First-principles data

Calculations on ordered Mg0.5Cd0.25Hg0.25S0.5Se0.5 [Pmm2, #25] (biaxially strained by +3% in the (010) plane) with hybrid DFT (HSE06) yield a theoretical band gap of 2.0 eV.
Calculations on In3As2Sb [Imm2, #44] with DFT-PBEsol yield a volume of 30 Å³ per atom.
Calculations on YScIrNi [F-43m, #216] with PBEsol+DMFT yield a largest lasting moment of a d shell in the paramagnet of 0.095 μB, a largest instantaneous moment of a d shell of 0.996 μB and a mass enhancement of the quasiparticles of 1.159.
Calculations on BaSiP2O8 [C2/m] (-1% uniaxial strain along [010]) with DFT (r2SCAN) yield a longest distance from Ba to its first shell of neighbours of 2.959 Å and a mean transverse strain of 0.402 %.